When SbGaO3 (Pcca) is calculated with r2SCAN meta-GGA, the electron effective mass is 0.37 m_e.